Computed values

Within DFT (PBEsol), the (110) YSc₂N₃ surface in I4/mmm, #139 (9.3 Å film) is found to have a surface energy σ of 1.09 J/m².

Within bond-order (force field), the (11-20) surface of Cd2ZnTe3 in P3m1 (9.2 Å film) is found to have a surface energy σ of 0.60 J/m².